| compound | symmetry | system | method | remark | result |
|---|---|---|---|---|---|
| HfZr2TaSe8 | P2/m, #10 | - | r2SCAN+D3(BJ) | - | shortest distance from Se to its first shell of neighbours 2.606 Å; longest distance from Se to its first shell of neighbours 2.700 Å |
| Cd3Be5S4Se4 | P3m1, #156 | at 8 GPa | DFT-PBEsol | - | calculated band gap 0.5 eV |
| CoCuAuNi2 | P4mm | +0.8% biaxial strain in the (001) plane | DFT (LDA) | - | density of states within about 0.2 eV of the Fermi level 1.015 states/eV per atom; spin polarisation near the Fermi level -56.65 %; largest spin moment on one atom 1.692 μB |
| HfW3C2N2 | C2/m, #12 | - | MS-PBEl | doubtful: it includes the strain energy of another functional's geometry | energy of formation -0.2 eV/atom |